- GaV4Ti (space group Cmmm): r2SCAN largest on-site spin moment (sphere-integrated) 1.35 μB
- PtNaCsSb2 (space group Cmcm): HSE06 calculated direct gap Eg^dir 1.17 eV, calculated Eg (with SOC) 0.99 eV, calculated min. direct gap (incl. SOC) 1.13 eV
- SrAg10Al2 (space group Fmmm): r2SCAN bulk modulus 85 GPa
- YScNiPt (space group F-43m): r2SCAN atomic volume 18.5 A^3/atom